| Formula | Space group | Case | Theory | Remark | Formation energy [eV] |
|---|---|---|---|---|---|
| Ag<sub>2</sub>LaO<sub>4</sub> | I4<sub>1</sub>/a | neutral O self-interstitial, relative to the pure elements, supercell of 28 atoms | DFT-HSE06 | doubtful: it includes the strain energy of another functional's geometry | 3.78 |
| GaBa<sub>4</sub>O | Pmn2<sub>1</sub> | neutral missing Ba atom (13-fold site), relative to the pure elements, supercell of 24 atoms | r2SCAN+D3(BJ) | doubtful: a label or description may not fit the structure that was computed | 0.73 |
| Hf2Pt9Ga | P4/mmm | neutral Ga-on-Pt antisite (site 3 of 4), 24-atom cell, from the pure elements | DFT-r2SCAN | - | 1.28 |
| Hg2SSe | I-42d | neutral S vacancy, 32-atom cell, from the pure elements | MACE-MPA-0 (machine-learned potential) | - | 1.89 |
| SnPbS<sub>2</sub> | P-1 | neutral missing Sn atom, relative to the pure elements, supercell of 32 atoms | DFT-r2SCAN | doubtful: the cells may differ in a second way, such as a distortion that only some of them made, so their differences needn't come from the stated change | 0.32 |
| AlTi<sub>2</sub>N | R3m | neutral missing Ti atom (site 2 of 2), relative to the pure elements, supercell of 28 atoms | optB88-vdW | doubtful: it includes the strain energy of another functional's geometry | 3.33 |
| Al<sub>4</sub>NiIrRu<sub>2</sub> | R-3m | neutral missing Al atom (14-fold site), relative to the pure elements, supercell of 32 atoms | PET-OMat-S (machine-learned potential) | - | 3.57 |
| ordered Cs<sub>0.5</sub>K<sub>0.5</sub>InI<sub>2</sub> | P2/m | neutral missing Cs atom, relative to the pure elements, supercell of 32 atoms | SevenNet-l3i5 (machine-learned potential) | - | 2.32 |
| V<sub>2</sub>Nb | Fd-3m | neutral H interstitial defect, 24-atom simulation cell, Nb-rich chemical potentials | DFT-HSE06 | doubtful: it includes the strain energy of another functional's geometry | -1.03 |
| Ni<sub>3</sub>Pt<sub>3</sub>Fe<sub>2</sub> | Pmmm | neutral H interstitial defect, relative to the pure elements, supercell of 32 atoms | SevenNet-0 (machine-learned potential) | - | 0.31 |
| ordered NbSnS<sub>3.5</sub>Se<sub>0.5</sub> | P3m1 | neutral missing S atom (site 6 of 7), relative to the pure elements, supercell of 36 atoms | HSE06+D3(BJ) | doubtful: it includes the strain energy of another functional's geometry | 2.50 |
| CaBa<sub>5</sub> | Amm2 | neutral antisite Ca on the Ba sublattice (site 1 of 5), 36-atom simulation cell, Ca-rich chemical potentials | DFT-HSE06 | doubtful: it includes the strain energy of another functional's geometry | 0.10 |